Within detailed balance with unit sticking on optB88-vdW//rev-vdW-DF2, the CH3CH(CH3)CHC(CH3)CH3/Ru(10-15) adsorption system (remark: the same calculation in rev-vdW-DF2 missed its lab check on binding energies) is found to have a log10(k_des/s⁻¹) at 200 °C of -1.7, a log10(k_des/s⁻¹) at 300 °C of 1.9 and a log10(k_des/s⁻¹) at 400 °C of 4.4.
cyclo[CH2CH2CH2CH2CH2] adsorbed on Si-terminated ZrSi2(021) (axes c < a < b) was studied in detailed balance with unit sticking on optB88-vdW//rev-vdW-DF2 (remark: the same calculation in rev-vdW-DF2 missed its lab check on binding energies), where its log10(k_des/s⁻¹) at 200 °C equals 11.0, its log10(k_des/s⁻¹) at 300 °C equals 11.8 and its log10(k_des/s⁻¹) at 400 °C equals 12.3.
the BHI2/Mo(321) adsorption system was studied in detailed balance with unit sticking on RPBE//rev-vdW-DF2 (remark: the same calculation in rev-vdW-DF2 missed its lab check on binding energies; some starts fell apart, so it may be short-lived), where its log10(k_des/s⁻¹) at 200 °C equals 11.8, its log10(k_des/s⁻¹) at 300 °C equals 12.6 and its log10(k_des/s⁻¹) at 400 °C equals 13.1.
Within detailed balance with unit sticking on r2SCAN+rVV10//rev-vdW-DF2, cyclo-CH2CH2CH2CH2CH2CH2CH2CH2_ads at the Cu(111) surface (remark: the same calculation in rev-vdW-DF2 missed its lab check on binding energies) is found to have a log10(k_des/s⁻¹) at 200 °C of 8.1, a log10(k_des/s⁻¹) at 300 °C of 9.5 and a log10(k_des/s⁻¹) at 400 °C of 10.4.
Al(C2H5)2(CH3O) adsorbed on Al-terminated Al3Ta(110) was studied in detailed balance with unit sticking on RPBE//rev-vdW-DF2 (remark: the same calculation in rev-vdW-DF2 missed its lab check on binding energies; some starts fell apart, so it may be short-lived), where its log10(k_des/s⁻¹) at 200 °C equals 10.8, its log10(k_des/s⁻¹) at 300 °C equals 12.2 and its log10(k_des/s⁻¹) at 400 °C equals 13.2.
HCHO on Si-terminated tetragonal MoSi2(112) was studied in detailed balance with unit sticking on rev-vdW-DF2 (remark: this method missed its lab check on binding energies), where its log10(k_des/s⁻¹) at 200 °C equals -0.7, its log10(k_des/s⁻¹) at 300 °C equals 2.4 and its log10(k_des/s⁻¹) at 400 °C equals 4.6.
Within detailed balance with unit sticking on rev-vdW-DF2, Al(CH3C(O)CHC(O)CH3)I2 adsorbed at the Al/Sc-terminated (111) face of Al3Sc (acac: acetylacetonate) (remark: this method missed its lab check on binding energies) is found to have a log10(k_des/s⁻¹) at 200 °C of -5.1, a log10(k_des/s⁻¹) at 300 °C of -0.8 and a log10(k_des/s⁻¹) at 400 °C of 2.1.
Within detailed balance with unit sticking on r2SCAN+rVV10//rev-vdW-DF2, the C6H6/Rh(111) adsorption system (remark: the same calculation in rev-vdW-DF2 missed its lab check on binding energies; some starts fell apart, so it may be short-lived; the slab's lower magnetic state isn't used) is found to have a log10(k_des/s⁻¹) at 200 °C of -12.2, a log10(k_des/s⁻¹) at 300 °C of -7.1 and a log10(k_des/s⁻¹) at 400 °C of -3.5.
the PH3/Co(0001) adsorption system was studied in detailed balance with unit sticking on optB88-vdW//rev-vdW-DF2 (remark: the same calculation in rev-vdW-DF2 missed its lab check on binding energies; some starts fell apart, so it may be short-lived), where its log10(k_des/s⁻¹) at 200 °C equals 2.4, its log10(k_des/s⁻¹) at 300 °C equals 4.6 and its log10(k_des/s⁻¹) at 400 °C equals 6.1.
the H2O–TiSi2(131) adsorption system (Strukturbericht C54 substrate, Si/Ti termination, Miller indices in the a < b < c setting) was studied in detailed balance with unit sticking on r2SCAN+rVV10//rev-vdW-DF2 (remark: the same calculation in rev-vdW-DF2 missed its lab check on binding energies), where its log10(k_des/s⁻¹) at 200 °C equals 2.6, its log10(k_des/s⁻¹) at 300 °C equals 4.7 and its log10(k_des/s⁻¹) at 400 °C equals 6.2.
Ni(tmeda)Cl2 adsorbed on Ni/Si-terminated NiSi(010) (axes b < a < c) (tmeda: tetramethylethylenediamine) was studied in detailed balance with unit sticking on rev-vdW-DF2 (remark: this method missed its lab check on binding energies; some starts fell apart, so it may be short-lived), where its log10(k_des/s⁻¹) at 200 °C equals -13.2, its log10(k_des/s⁻¹) at 300 °C equals -7.8 and its log10(k_des/s⁻¹) at 400 °C equals -4.1.
SiHCl3 adsorbate on Ni-terminated δ-Ni2Si(100) (lattice axes b < a < c) was studied in detailed balance with unit sticking on optB88-vdW//rev-vdW-DF2 (remark: the same calculation in rev-vdW-DF2 missed its lab check on binding energies; some starts fell apart, so it may be short-lived), where its log10(k_des/s⁻¹) at 200 °C equals 0.9, its log10(k_des/s⁻¹) at 300 °C equals 3.6 and its log10(k_des/s⁻¹) at 400 °C equals 5.4.
PH3/PtSi(011), Si-terminated, axes b < a < c was studied in detailed balance with unit sticking on optB88-vdW//rev-vdW-DF2 (remark: the same calculation in rev-vdW-DF2 missed its lab check on binding energies), where its log10(k_des/s⁻¹) at 200 °C equals 8.5, its log10(k_des/s⁻¹) at 300 °C equals 9.7 and its log10(k_des/s⁻¹) at 400 °C equals 10.4.
Within detailed balance with unit sticking on optB88-vdW//rev-vdW-DF2, N2 adsorbed on the Si-terminated Mo5Si3(110) surface (remark: the same calculation in rev-vdW-DF2 missed its lab check on binding energies) is found to have a log10(k_des/s⁻¹) at 200 °C of 10.8, a log10(k_des/s⁻¹) at 300 °C of 11.6 and a log10(k_des/s⁻¹) at 400 °C of 12.1.
cyclo[CH(SiI3)CHCHCHCH] adsorbed on Si-terminated CoSi2(111) was studied in detailed balance with unit sticking on rev-vdW-DF2 (remark: this method missed its lab check on binding energies), where its log10(k_des/s⁻¹) at 200 °C equals 8.3, its log10(k_des/s⁻¹) at 300 °C equals 10.3 and its log10(k_des/s⁻¹) at 400 °C equals 11.6.
HCHO adsorbed on the Al-terminated Al3Ti(110) surface was studied in detailed balance with unit sticking on rev-vdW-DF2 (remark: this method missed its lab check on binding energies), where its log10(k_des/s⁻¹) at 200 °C equals 1.2, its log10(k_des/s⁻¹) at 300 °C equals 4.0 and its log10(k_des/s⁻¹) at 400 °C equals 5.9.